DFT results

crystal, space group, case, method, remark, result
ordered Si0.375Ge0.625, Cm, -, r2SCAN meta-GGA, -, density 4.118 g/cm³; mean distance to the nearest neighbour 2.387 Å; lattice constant a 14.20 Å; lattice constant b 3.945 Å; lattice constant c 6.484 Å; β of the conventional cell 96.60 °
TiVGe4, F222, "Mn replacing vanadium, 1 in 6", r2SCAN meta-GGA, doubtful, density of states within about 0.4 eV of the Fermi level 0.401 states/eV per atom; spin polarisation near the Fermi level 4.34 %; net spin moment of the cell 3.841 μB; largest spin moment on one atom 3.367 μB
MgCd2Zn3O6, P3m1, "neutral Zn interstitial, 36-atom cell", DFT (PBE), -, theoretical gap between filled and empty levels 0.000 eV
ZrPtSe2Te2, Pm, "sheet, 2 layers", DFT (PBE), doubtful, work function 4.83 eV